Computed values

BaInF5 (C2/c) by DFT-r2SCAN → bulk modulus (K) 54.7 GPa
VOF$_3$ (vanadium(V) oxyfluoride) (P2$_1$2$_1$2$_1$) by DFT-HSE06 → calculated band gap E$_g$ 4.9 eV